Simulation summary

Q: What does a mean-field microkinetic model on optB88-vdW//rev-vdW-DF2 (worse than guessing on published processes) give for thermal atomic layer deposition of Ni on Ni(111) using Ni(CH2CHCH2)2, NH3 and H2, pulsed in that order (doses: 10 Pa for 2 s then 100 Pa for 10 s then 100 Pa for 10 s, with 5 s purges) (remark: this model missed its lab check; the model has no sink for the precursor's carbon, so any that stays limits growth; no sign that the precursor is stable)?
A: The highest temperature of the ALD window (scanned from 50 to 400 °C) is 225 °C.

Q: What does a mean-field microkinetic model on r²SCAN+rVV10//rev-vdW-DF2 (worse than guessing on published processes) give for the thermal ALD recipe for Mo on Mo(111) that doses Mo(CH2CHCH2)Cp(CO)2, O3 and H2 in that order (doses: 10 Pa for 2 s then 100 Pa for 10 s then 100 Pa for 10 s, with 5 s purges) (remark: this model missed its lab check; the precursor already loosens a ligand as it lands; the model has no sink for the precursor's carbon, so any that stays limits growth; no sign that the precursor is stable; saturation is unsure, as dense layers rebuild the surface)?
A: The highest temperature of the ALD window (scanned from 50 to 400 °C) is 400 °C.